First-principles data

Compound & Space group & Functional & Result \\
\hline
SrCr2(P2O7)2 & P-1 & r2SCAN+U & principal EFG component V_zz at the Sr site 10.7 ×10²¹ V/m²; asymmetry parameter η of the Sr EFG tensor 0.88; absolute value of the nuclear quadrupole coupling constant of strontium 78.6 MHz; frequency of the uppermost Sr NQR line 12.2 MHz \\
ZrNiIn2 & #63 & DFT (r2SCAN) & principal EFG component V_zz at the Zr site -3.49 ×10²¹ V/m²; asymmetry parameter η of the Zr EFG tensor 0.90; absolute value of the nuclear quadrupole coupling constant of zirconium 14.8 MHz; frequency of the uppermost Zr NQR line 3.99 MHz; principal EFG component V_zz at the Ni site -2.61 ×10²¹ V/m²; asymmetry parameter η of the Ni EFG tensor 0.97 \\